Calculated properties

Compound & Case & Functional & Length of the new Ge-F bond in the product (shorter of two) [Å] & Length of the new Ge-F bond in the product (longer of two) [Å] \\
\hline
bromine-passivated Ge(100)-2×1 surface with one bromine atom on each dimer atom & etch step (*Ge)2(*GeBr)GeBr + F2(g) → (*Ge)2GeBrF + *GeBrF (F2 breaking the Ge-Ge dimer bond), 1.28 nm² supercell & r2SCAN+rVV10 & 1.75 & 1.83 \\